TaSiAs (space group P4/nmm), (001) surface | RPBE (remark: on (001), O next to Ta, H to As) | dissociative adsorption barrier of gas-phase H2O (RPBE): 1.13 eV | ETS for H2O dissociation in RPBE: 1.13 eV | DFT-RPBE energy of side-by-side H2O dissociation products: 0.84 eV
LaPtSi (space group P213) | DFT (r2SCAN) | E_f: -1.25 eV/atom
NSF3 (space group Pnma) | HSE06+D3 | volume per atom: 15.6 A^3/atom
wurtzite zinc monoselenide | DFT (r2SCAN) | E_f: -0.85 eV/atom; vs experiment: ZnSe (cubic, F-43m): formation enthalpy = -168 kJ/mol
BaPt(PO4)2 (space group C2/m) | hybrid DFT (HSE06) | computed smallest valence-to-conduction band separation at the same k-point: 3.76 eV
La2BiTe (space group I41/amd) | DFT-PBEsol | volume per atom: 34.0 A^3/atom
LiHf48 (space group R32), no spin | DFT (r2SCAN) | E_f: 0.06 eV/atom
Ag8InGa7Se8S8 (space group P1) | r²SCANh | computed electronic band gap Eg with SOC included: 1.74 eV | D_calc: 5.22 g/cm^3 | energy above the convex hull of competing phases: 8 meV atom⁻¹
Mg3Au2In (space group Pmc21) | DFT (r2SCAN) | bulk modulus K: 66 GPa
Cr2TiO5 (space group Cmcm) | hybrid DFT (HSE06) | computed bandgap: 3.36 eV
TiCoGa5 (space group P4/mmm) | r²SCAN+rVV10 | volume per atom: 14.8 A^3/atom
Ti5FeSb2 (space group I4/mcm), (110) surface plane | DFT (r2SCAN) | specific surface energy: 1.20 J m-2